Calculated properties

Sc2PdAg (space group P4/mmm) by DFT (r2SCAN) → Bader partial charge averaged over Sc sites 1.57 e, Bader partial charge averaged over Pd sites -1.74 e, Bader partial charge averaged over Ag sites -1.41 e
Hg3GaI (space group P1) by r²SCAN+rVV10 → Bader partial charge averaged over Hg sites -0.01 e, Bader partial charge averaged over Ga sites 0.46 e, Bader partial charge averaged over I sites -0.43 e
BaNi2In8O15 (space group Cmc21) by r²SCAN+U → Bader partial charge averaged over Ba sites 1.65 e, Bader partial charge averaged over Ni sites 1.29 e, Bader partial charge averaged over In sites 1.93 e, Bader partial charge averaged over O sites -1.31 e
La3Ag4Au4 (space group Immm) by DFT (r2SCAN) → Bader partial charge averaged over La sites 1.63 e, Bader partial charge averaged over Ag sites -0.27 e, Bader partial charge averaged over Au sites -0.95 e
Co3Ni2Ir4 (space group C2/m) by DFT (r2SCAN) → Bader partial charge averaged over Co sites 0.42 e, Bader partial charge averaged over Ni sites 0.11 e, Bader partial charge averaged over Ir sites -0.37 e
RbLi7Si2O8 (space group C2/m) by DFT (r2SCAN) → Bader partial charge averaged over Rb sites 0.84 e, Bader partial charge averaged over Li sites 0.89 e, Bader partial charge averaged over Si sites 3.29 e, Bader partial charge averaged over O sites -1.71 e
KZn(BH4)3 (space group R3) by DFT (r2SCAN) → Bader partial charge averaged over K sites 0.89 e, Bader partial charge averaged over Zn sites 1.07 e, Bader partial charge averaged over B sites 1.78 e, Bader partial charge averaged over H sites -0.61 e
Y6P3TeS2 (space group C2/m) by DFT (r2SCAN) → Bader partial charge averaged over Y sites 1.79 e, Bader partial charge averaged over P sites -2.05 e, Bader partial charge averaged over Te sites -1.42 e, Bader partial charge averaged over S sites -1.57 e
La2NiAlO6 (space group C2/m) by r²SCAN+U → Bader partial charge averaged over La sites 2.16 e, Bader partial charge averaged over Ni sites 1.47 e, Bader partial charge averaged over Al sites 2.59 e, Bader partial charge averaged over O sites -1.39 e
Ca2Rh2AsP (space group Pmc2_1) by DFT (r2SCAN) → Bader partial charge averaged over Ca sites 1.43 e, Bader partial charge averaged over Rh sites -0.71 e, Bader partial charge averaged over As sites -0.97 e, Bader partial charge averaged over P sites -0.46 e
V3Te4 (space group C2/m) by DFT (r2SCAN) → Bader partial charge averaged over V sites 1.13 e, Bader partial charge averaged over Te sites -0.84 e
La4RhSi (space group C2/c) by DFT (r2SCAN) → Bader partial charge averaged over La sites 0.86 e, Bader partial charge averaged over Rh sites -1.55 e, Bader partial charge averaged over Si sites -1.89 e
ScCuIn (space group P-6m2) by DFT (r2SCAN) → Bader partial charge averaged over Sc sites 1.52 e, Bader partial charge averaged over Cu sites -0.74 e, Bader partial charge averaged over In sites -0.78 e
ordered Mg0.5Zn0.5S (space group Pna2_1) by DFT (r2SCAN) → Bader partial charge averaged over Mg sites 1.68 e, Bader partial charge averaged over Zn sites 0.97 e, Bader partial charge averaged over S sites -1.32 e
Rb3Tl3SnO8 (space group R-3m) by DFT (r2SCAN) → Bader partial charge averaged over Rb sites 0.85 e, Bader partial charge averaged over Tl sites 1.54 e, Bader partial charge averaged over Sn sites 2.45 e, Bader partial charge averaged over O sites -1.20 e
Sc8CoIn3 (space group P6_3mc) by DFT (r2SCAN) → Bader partial charge averaged over Sc sites 1.30 e, Bader partial charge averaged over Co sites -3.21 e, Bader partial charge averaged over In sites -2.40 e
ScNi4Zn (space group F-43m) by DFT (r2SCAN) → Bader partial charge averaged over Sc sites 1.58 e, Bader partial charge averaged over Ni sites -0.43 e, Bader partial charge averaged over Zn sites 0.15 e
Ni2RhIr (space group I-4m2) by DFT (r2SCAN) → Bader partial charge averaged over Ni sites 0.21 e, Bader partial charge averaged over Rh sites -0.08 e, Bader partial charge averaged over Ir sites -0.34 e
Co5Ga3Sn2 (space group Cmcm) by DFT (r2SCAN) → Bader partial charge averaged over Co sites -0.26 e, Bader partial charge averaged over Ga sites 0.24 e, Bader partial charge averaged over Sn sites 0.29 e
Zr2Ni4AlSi3 (space group P-4m2) by DFT (r2SCAN) → Bader partial charge averaged over Zr sites 1.71 e, Bader partial charge averaged over Ni sites -1.26 e, Bader partial charge averaged over Al sites 1.91 e, Bader partial charge averaged over Si sites -0.09 e
Rb2LaScSe4 (space group P2/m) by r²SCAN+rVV10 → Bader partial charge averaged over Rb sites 0.78 e, Bader partial charge averaged over La sites 1.84 e, Bader partial charge averaged over Sc sites 1.84 e, Bader partial charge averaged over Se sites -1.31 e
BaSr2MnCl8 (space group P2/m) by r²SCAN+U+rVV10 → Bader partial charge averaged over Ba sites 1.63 e, Bader partial charge averaged over Sr sites 1.64 e, Bader partial charge averaged over Mn sites 1.48 e, Bader partial charge averaged over Cl sites -0.80 e
K3AgMn2Br8 (space group P-3m1) by r²SCAN+U+rVV10 → Bader partial charge averaged over K sites 0.89 e, Bader partial charge averaged over Ag sites 0.55 e, Bader partial charge averaged over Mn sites 1.29 e, Bader partial charge averaged over Br sites -0.72 e
Bi(CO3)F (space group P-62m) by DFT (r2SCAN) → Bader partial charge averaged over Bi sites 2.24 e, Bader partial charge averaged over C sites 2.38 e, Bader partial charge averaged over O sites -1.28 e, Bader partial charge averaged over F sites -0.77 e